Computed values

At the LDA level, Nb<sub>3</sub>Te<sub>2</sub> in #139 shows a DOS near E<sub>F</sub> (about ±0.4 eV) of 0.579 states/eV per atom. According to r2SCAN+D3(BJ)-ATM+SOC, the (110) surface of Ba2AuP in Fm-3m (16.5 Å film) has a valence band maximum below the vacuum level of 3.0 eV. At the HSE06 level, a Cd-for-Zn substitution (Cd<sub>Zn</sub>) in ZnSb<sub>2</sub> in #96 (1/8 substitution) shows a theoretical maximum gap around the Fermi energy of 1.196 eV and a theoretical ε(lowest unoccupied) − ε(highest occupied) of 1.196 eV. According to LDA, a Ni-for-Cu substitution (Ni<sub>Cu</sub>) (site 3 of 3) in Cu<sub>2</sub>IrMg<sub>3</sub> in #164 (1/12 substitution) has a DOS near E<sub>F</sub> (about ±0.4 eV) of 0.352 states/eV per atom.